Calculated properties

r²SCAN gives a Ga atom (bonded to 4 O; 3.52 Å from the defect) at interstitial H (charge -1; as a hydroxyl; nearest metals Ga at 2.4 Å, Ga at 2.6 Å, Zn at 2.7 Å, Ga at 2.8 Å and Ga at 2.8 Å) in amorphous Ga-Zn-O with Ga:Zn = 1:1 (remark: not checked against measurements; a learned potential made the glass; metals trap two of the electrons; without the cell's charged background, about 0.2 eV higher per unit of positive charge; with the core hole its sign may differ) a ΔEB(Ga 1s, initial state) with respect to the pristine-film Ga average of -0.12 eV and a change in the atom's initial-state Ga 1s binding energy on introducing the defect of 0.04 eV.